| Crystal | Space group | Case | Theory | Remark | Result |
|---|---|---|---|---|---|
| Ni4ZnAl | C2/m | (100) surface, 7.6 Å film | DFT-PBEsol | - | vacuum work function 4.8 eV |
| Ni2Sn2Sb | P-1 | As substituting for Sb, 1 in 6 | DFT (r2SCAN) | - | energy of substitution -0.1 eV |
| Al$_5$In$_3$Se$_8$ | Cm, no. 8 | - | PET-OMat-S (machine-learned potential) | doubtful: it includes the strain energy of another functional's geometry | E$_{form}$ -0.6 eV/atom |
| HfGe3O8 | C2/m | neutral O vacancy (site 3 of 3), 36-atom cell, from the pure elements | DFT-PBEsol | - | energy of formation 4.6 eV |